Computed values

## an isolated pair of neutral Si and Pt atoms, lowest electronic state found, relative to the separate atoms
scalar-relativistic LDA results
remark: not checked against measurements
potential energy of interaction with the atoms 0.25 Å apart: 10147.5 eV
potential energy of interaction with the atoms 0.3 Å apart: 6487.8 eV
potential energy of interaction with the atoms 0.35 Å apart: 4357.9 eV
potential energy of interaction with the atoms 0.4 Å apart: 3031.1 eV
potential energy of interaction with the atoms 0.45 Å apart: 2152.2 eV
potential energy of interaction with the atoms 0.5 Å apart: 1554.0 eV

## an isolated pair of neutral Na and Mn atoms, lowest electronic state found, relative to the separate atoms
scalar-relativistic CCSD(T) results
remark: not checked against measurements
potential energy of interaction with the atoms 0.45 Å apart: 776.9 eV
potential energy of interaction with the atoms 0.5 Å apart: 562.4 eV
potential energy of interaction with the atoms 0.6 Å apart: 319.1 eV
potential energy of interaction with the atoms 0.7 Å apart: 198.6 eV
potential energy of interaction with the atoms 0.8 Å apart: 130.5 eV
potential energy of interaction with the atoms 0.9 Å apart: 86.14 eV

## free pair of neutral lithium and calcium atoms, lowest-lying state found, measured from the free-atom dissociation limit
scalar-relativistic PBE0 results
remark: not checked against measurements
potential energy of interaction with the atoms 0.07 Å apart: 7771.2 eV
potential energy of interaction with the atoms 0.1 Å apart: 4623.5 eV
potential energy of interaction with the atoms 0.125 Å apart: 3267.8 eV
potential energy of interaction with the atoms 0.15 Å apart: 2433.7 eV
potential energy of interaction with the atoms 0.2 Å apart: 1493.4 eV
potential energy of interaction with the atoms 0.25 Å apart: 984.5 eV

## an isolated pair of neutral Te and La atoms, lowest electronic state found, relative to the separate atoms
scalar-relativistic PBE0 results
remark: not checked against measurements
potential energy of interaction with the atoms 2.4 Å apart: -3.446 eV

## free pair of neutral neon and iridium atoms, lowest-lying state found, measured from the free-atom dissociation limit
scalar-relativistic CCSD(T) results
remark: not checked against measurements; lacks spin-orbit coupling, which matters here
potential energy of interaction with the atoms 1.8 Å apart: 2.643 eV
potential energy of interaction with the atoms 2 Å apart: 1.370 eV
potential energy of interaction with the atoms 2.4 Å apart: 0.454 eV
potential energy of interaction with the atoms 2.6 Å apart: 0.253 eV
potential energy of interaction with the atoms 2.8 Å apart: 0.134 eV

## free pair of neutral gallium and lutetium atoms, lowest-lying state found, measured from the free-atom dissociation limit
scalar-relativistic MP2 results
remark: not checked against measurements
potential energy of interaction with the atoms 1 Å apart: 163.7 eV
potential energy of interaction with the atoms 1.1 Å apart: 103.8 eV
potential energy of interaction with the atoms 1.2 Å apart: 66.55 eV
potential energy of interaction with the atoms 1.3 Å apart: 43.14 eV
potential energy of interaction with the atoms 1.4 Å apart: 28.30 eV
potential energy of interaction with the atoms 1.5 Å apart: 18.80 eV

## free pair of neutral niobium and tellurium atoms, lowest-lying state found, measured from the free-atom dissociation limit
scalar-relativistic ωB97M-V results
remark: not checked against measurements
potential energy of interaction with the atoms 0.8 Å apart: 614.0 eV
potential energy of interaction with the atoms 0.9 Å apart: 386.2 eV
potential energy of interaction with the atoms 1 Å apart: 253.4 eV
potential energy of interaction with the atoms 1.1 Å apart: 170.0 eV
potential energy of interaction with the atoms 1.2 Å apart: 114.8 eV
potential energy of interaction with the atoms 1.3 Å apart: 77.95 eV

## free pair of neutral rhodium and platinum atoms, lowest-lying state found, measured from the free-atom dissociation limit
scalar-relativistic LDA results
remark: not checked against measurements; lacks spin-orbit coupling, which matters here
potential energy of interaction with the atoms 1.8 Å apart: -0.679 eV
potential energy of interaction with the atoms 2 Å apart: -4.192 eV
potential energy of interaction with the atoms 2.2 Å apart: -5.013 eV

## free pair of neutral fluorine and argon atoms, lowest-lying state found, measured from the free-atom dissociation limit
scalar-relativistic r2SCAN results
remark: not checked against measurements
potential energy of interaction with the atoms 1.4 Å apart: 5.884 eV
potential energy of interaction with the atoms 1.5 Å apart: 3.869 eV
potential energy of interaction with the atoms 1.6 Å apart: 2.455 eV
potential energy of interaction with the atoms 1.8 Å apart: 0.853 eV
potential energy of interaction with the atoms 2 Å apart: 0.192 eV
potential energy of interaction with the atoms 2.2 Å apart: -0.039 eV

## free pair of neutral helium and vanadium atoms, lowest-lying state found, measured from the free-atom dissociation limit
scalar-relativistic Hartree-Fock results
remark: not checked against measurements
potential energy of interaction with the atoms 2 Å apart: 0.734 eV
potential energy of interaction with the atoms 2.2 Å apart: 0.575 eV
potential energy of interaction with the atoms 2.4 Å apart: 0.425 eV

## free pair of neutral magnesium and germanium atoms, lowest-lying state found, measured from the free-atom dissociation limit
scalar-relativistic LDA results
remark: not checked against measurements
potential energy of interaction with the atoms 1.1 Å apart: 40.68 eV
potential energy of interaction with the atoms 1.2 Å apart: 27.84 eV
potential energy of interaction with the atoms 1.3 Å apart: 19.45 eV
potential energy of interaction with the atoms 1.4 Å apart: 13.69 eV
potential energy of interaction with the atoms 1.5 Å apart: 9.349 eV
potential energy of interaction with the atoms 1.6 Å apart: 6.132 eV

## free pair of neutral niobium and rhenium atoms, lowest-lying state found, measured from the free-atom dissociation limit
scalar-relativistic MP2 results
remark: not checked against measurements; lacks spin-orbit coupling, which matters here; less sure, as one determinant describes the pair poorly; far from CCSD(T), as second order isn't enough
potential energy of interaction with the atoms 1.4 Å apart: 19.48 eV
potential energy of interaction with the atoms 1.5 Å apart: 6.864 eV
potential energy of interaction with the atoms 2 Å apart: -6.505 eV